Computed values

Crystal & System & Method & Remark & Most stable charge state for E$_{F}$ at the valence band maximum of orthorhombic Hf$_{0.5}$Zr$_{0.5}$O$_{2}$ [e] & Stable charge state with the Fermi level at the CBM of orthorhombic Hf$_{0.5}$Zr$_{0.5}$O$_{2}$ [e] \\
\hline
interface-adjacent O vacancy for o-Hf$_{0.5}$Zr$_{0.5}$O$_{2}$(100) on a-Al$_{2}$O$_{3}$ & a-Al$_{2}$O$_{3}$ side, 1.9 Å from interface 2, site with 3 Al nearest neighbors & TASK & one site in one model; shallow levels aren't counted; a lower structure may be missing & 2 & 0.00 \\
O vacancy with 2 N in place of 2 O beside it near the interface of orthorhombic Hf0.5Zr0.5O2(100) on amorphous SiO2 & in o-Hf$_{0.5}$Zr$_{0.5}$O$_{2}$, 0.7 Å away from interface 1 & TASK & one site in one model; shallow levels aren't counted; involves a charge at which two N have bonded as N2 or its anion; the defect moves or rebonds away from this site; includes a wider rearrangement of the stack; its depth differs with its charge & 6 & 0.00 \\